| Crystal | Symmetry | System | measured | Theory | Remark | Result |
|---|---|---|---|---|---|---|
| orthorhombic Ba2CuO3 | Immm, #71 | yttrium atom occupying a barium lattice site, 1-in-10 replacement | - | r2SCAN+SOC | doubtful: the average over energy may be far from the value at the Fermi level itself, and can even change the other way | N(E) within ~0.4 eV of E_F 0.174 states/eV per atom |
| monoclinic InGa2Al3P6 | C2, #5 | (100) face, film thickness 11.7 Å | - | DFT-LDA | doubtful: it includes the strain energy of another functional's geometry | surface energy σ 1.0 J/m2 |
| γ-dinickel orthosilicate | - | carbon atom occupying an oxygen lattice site, doped with 3.12% carbon | - | HLE17 | - | computed largest energy gap near the Fermi level 1.271 eV; computed highest occupied to lowest unoccupied eigenvalue gap 1.271 eV |
| SrRhCoO6 | P312 | neutral Rh interstitial, 27-atom cell | - | SCAN | - | total magnetization of the cell 3.015 μ_B; max. atomic spin moment m_s 0.337 μ_B |
| tetragonal Cr4Rh4Ni5 | I4/m, #87 | (110) face, film thickness 13.0 Å | - | r2SCAN meta-GGA | - | N(E) within ~0.2 eV of E_F 1.016 states/eV per atom; spin polarization near E_F 42.37 %; max. atomic spin moment m_s 3.205 μ_B |
| Sr5InAl8 | R-3m | - | - | HSE06 hybrid DFT | - | N(E) within ~0.4 eV of E_F 0.379 states/eV per atom |
| NbTi3O8 | Pmm2 | Cl substituting for O (site 2 of 6), 1 in 16 | - | r2SCAN meta-GGA | doubtful | substitution energy 2.8 eV |
| orthorhombic ditantalum carbide | Pnma, #62 | - | - | PET-OMat-S (machine-learned potential) | - | G_H 114.8 GPa; Hill-averaged Young's modulus 298.2 GPa; Poisson's ratio (Voigt–Reuss–Hill average) 0.298; v_L (polycrystal) 5.189 km/s; transverse acoustic velocity v_T in polycrystalline form 2.781 km/s; Debye characteristic temperature from elastic data 384.2 K |
| cubic Y3NpSb4 | Pm-3m, #221 | - | - | PBEsol+SOC | - | total magnetic moment per atom 0.4 μB/atom |
| GdCu2Ge2 | I4/mmm | (100) surface, 6.0 Å film | - | GGA-PBEsol | - | total magnetic moment per atom 1.4 μB/atom |
| TiCu2 | P6/mmm | (10-10) surface, 10.9 Å film | - | HSE06 hybrid DFT | - | work function Φ 4.7 eV |
| hexagonal Zr2VC | P6_3/mmc, #194 | (10-10) face, film thickness 11.1 Å | - | r2SCAN meta-GGA | doubtful | computed band gap 0.0 eV |
| tetragonal Rh4CoGa5 | P4/mmm, #123 | (110) face, film thickness 8.4 Å | - | HSE06 hybrid DFT | - | N(E) within ~0.2 eV of E_F 0.290 states/eV per atom; spin polarization near E_F -5.38 %; max. atomic spin moment m_s 1.768 μ_B |
| rhombohedral Ga2Al2N3P | R3m, #160 | neutral phosphorus-on-gallium antisite (next to 1 N), relative to the pure elements, supercell of 32 atoms | - | GGA-PBEsol | - | E_form 0.5 eV |
| cubic PdAl | P2_13, #198 | niobium atom occupying an aluminum lattice site, 1-in-16 replacement | - | optB88-vdW | - | N(E) within ~0.4 eV of E_F 0.229 states/eV per atom |
| orthorhombic ordered Mg0.5Zn0.5O | Pmma, #51 | boron atom occupying a zinc lattice site (site 1 of 2), 1-in-8 replacement | Mg0.5Zn0.5O (alloy): band gap 4.5 eV (film) | HSE06 hybrid DFT | - | computed largest energy gap near the Fermi level 3.473 eV; computed highest occupied to lowest unoccupied eigenvalue gap 0.000 eV |
| orthorhombic In2Au6SnSb | Pmm2, #25 | - | - | MS-B86bl | - | N(E) within ~0.4 eV of E_F 0.371 states/eV per atom |
| orthorhombic YNi3Zn2 | Cmmm, #65 | - | - | GGA-PBEsol | - | N(E) within ~0.4 eV of E_F 0.616 states/eV per atom |
| monoclinic Rb2TiBr4I2 | C2/m, #12 | - | - | MS0 | doubtful | directional harmonic mean hole mass ⟨1/m_h*⟩⁻¹ 1.585 m_0 |
| monoclinic RhCoRu2Ni2 | Cm, #8 | - | - | SevenNet-0 (machine-learned potential) | - | average volume per atom 13 Å3/atom |
| monoclinic RbGeBr2I | P2_1/m, #11 | tellurium atom occupying an iodine lattice site, 1-in-6 replacement | - | DFT-LDA | - | computed highest occupied to lowest unoccupied eigenvalue gap 0.000 eV |
| zircon-type LuCrO4 | - | (110) face, film thickness 9.9 Å | - | r2SCAN meta-GGA | - | N(E) within ~0.2 eV of E_F 0.409 states/eV per atom; spin polarization near E_F 100 %; max. atomic spin moment m_s 1.256 μ_B |
| In4AlPAs4 | I-4m2 | - | - | PET-MAD-S 1.6 (machine-learned potential) | - | formation energy from the elements -0.4 eV per atom |
| trigonal Ni2Cu7 | P-31m, #162 | (10-10) face, film thickness 11.2 Å | - | PET-OMat-S (machine-learned potential) | - | surface energy σ 1.9 J/m2 |
| orthorhombic Ba2MgAs2 | Cmc2_1, #36 | - | - | GGA-PBEsol | - | B_0 38 GPa |
| tetragonal V2Pt3Zn | P4/mmm, #123 | - | - | MACE-MPA-0 (machine-learned potential) | - | formation energy from the elements -0.6 eV per atom |
| trigonal Ba2SrAu6 | P-31m, #162 | neutral barium vacancy, 27-atom supercell | - | r2SCAN meta-GGA | doubtful: the average over energy may be far from the value at the Fermi level itself, and can even change the other way | N(E) within ~0.4 eV of E_F 0.271 states/eV per atom |
| monoclinic InGa2AsSb2 | Cm, #8 | (010) face, film thickness 6.5 Å | - | GGA-PBEsol | - | IP 4.7 eV |
| tetragonal RuNbO4 | P-42_1m, #113 | (100) face, film thickness 9.6 Å | - | GGA-PBEsol | - | work function Φ 6.2 eV |
| MoSi2-type Cr2Al | - | beryllium atom occupying an aluminum lattice site, doped with 11.1% beryllium | - | DFT-LDA | - | N(E) within ~0.4 eV of E_F 0.756 states/eV per atom |
| trigonal Mg3CdZn4O8 | P3m1, #156 | neutral oxygen vacancy (site 3 of 8), relative to the pure elements, supercell of 48 atoms | - | r2SCAN meta-GGA | - | E_form 2.0 eV |
| InAl4As4Sb | R3m | - | - | HSE06 hybrid DFT | - | computed largest energy gap near the Fermi level 1.305 eV; computed highest occupied to lowest unoccupied eigenvalue gap 1.305 eV |